First-principles data

Compound; Space group; Case; Method; Result
ZrSnTe4; P2/m; -; PBE+D3(BJ); "lattice constant a 6.327 Å; lattice constant b 3.910 Å; unit cell dimension c 7.336 Å; D_calc 6.591 g cm⁻³; mean NN distance 2.898 Å; ∠(a, c) of the conventional cell 90.61 deg"
FeSi-type CoSi; -; Zn incorporated on the Si sublattice (Zn_Si), 1-in-16 replacement; GGA-PBEsol; "lattice constant a 4.399 Å; ⟨d⟩ from the doped site to its 13 NNs 2.553 Å; relative change in volume per atom 0.827 %"
Cd2SnSSe2; P3m1; Ga incorporated on the Cd sublattice (Ga_Cd) (next to 6 Se), Ga doping level: 12.5%; r²SCAN; "lattice constant a 4.045 Å; unit cell dimension c 9.849 Å; ⟨d⟩ from the doped site to its 6 NNs 2.806 Å; relative change in volume per atom -0.843 %"
wurtzite LiF; P63mc; O incorporated on the F sublattice (O_F), 1-in-18 replacement; GGA-PBEsol; "lattice constant a 3.127 Å; unit cell dimension c 4.737 Å; ⟨d⟩ from the doped site to its 4 NNs 1.949 Å; relative change in volume per atom 0.494 %"